Calculated properties

We ran RPBE//r²SCAN+rVV10 on an inhibitor layer of diethyl sulfide (bound by Et2S → C2H5S* + C2H5*) on bare Ru(0001) (1.57 nm² cell) (remark: r2SCAN+rVV10 missed its lab check on layers' densities and losses; this form may be reached only by further steps) and found that its saturation coverage (until sites run out or further molecules gain over 1.7 eV less than the first) is 2.5 molecules per nm². We ran DD-PBE0 on HSE06 geometries on B(Si)-H(i) in α-quartz SiO2 (P3_221) (charge +1, spin 1/2, about C1 symmetry, nucleus: Si with 4 O at 1.60 to 1.65 Å, 3.39 Å from the atom with the most spin) (remark: HSE06, which gave the structure, may spread the hole too far) and found that its net spin on the atom (in its Voronoi cell) is -0.001 electrons.